Computed values

MoNb (111) [Cmmm, no. 65] by DFT-r2SCAN → WF 4.5 eV
Tl₃Y₁₀Sb₃ [P6̄2m, no. 189] by r2SCAN+rVV10 → incompressibility 67 GPa